Simulation summary

Fe3 Ga1 N1 (Pm-3m) | PBEsol (remark: doubtful) | near-Fermi-level density of states (DOS, window half-width ≈ 0.2 eV): 1.037 states/eV per atom